## tantalum vanadium nitride Ta₂VN₅ (space group Cmcm, #63), (110) surface
r2SCAN results
ionization potential: 5.78 eV

## CsRbZn₂MnTe₄ (space group Ima2, #46), (010) surface
r²SCAN+rVV10 results
ionization potential: 4.56 eV

## NaBr₂Cl (space group Pnma, #62), (111) surface
r²SCAN+rVV10 results
ionization potential: 6.36 eV

## CuPt₃BS₅ (space group P222₁, #17), (010) surface
r2SCAN results
ionization potential: 6.33 eV

## LaCrOS₂ (space group Pnma, #62), (001) surface
r2SCAN results
ionization potential: 4.85 eV

## Mg₈Cd₂SeS₉ (space group P3m1, #156), (11-20) surface
r2SCAN results
ionization potential: 6.00 eV

## gallium tungsten nitride GaWN₃ (space group Cc, #9), (010) surface
r2SCAN results
ionization potential: 4.96 eV

## gallium aluminum arsenide Ga₂Al₇As₉ (space group P6₃cm, #185), (10-10) surface
r²SCAN+rVV10 results
ionization potential: 5.61 eV

## titanium tin oxide Ti₂SnO₆ (space group C2/m, #12), (201) surface
r2SCAN results
ionization potential: 7.98 eV

## magnesium vanadium oxide Mg₃VO₄ (space group P2/c, #13), (121) surface
r²SCAN+U results
ionization potential: 2.50 eV

## BeGeAs2 (space group I-42d), (110) surface
r2SCAN results
ionization potential: 5.26 eV

## Ba2SnO2S2 (space group I4/mmm), (001) surface
r²SCAN+rVV10 results
ionization potential: 5.36 eV

## MgBeSiO4 (space group Pnma), (001) surface
r2SCAN results
ionization potential: 6.98 eV

## Li2S (space group P63/mmc), (11-26) surface
r²SCAN+D4 results
ionization potential: 4.57 eV

## lutetium copper oxide LuCuO₂ (space group P6₃/mmc, #194), (10-10) surface
r2SCAN results
ionization potential: 4.88 eV

## AgHg₂GaSCl₃ (space group P-1, #2), (001) surface
r2SCAN results
ionization potential: 6.04 eV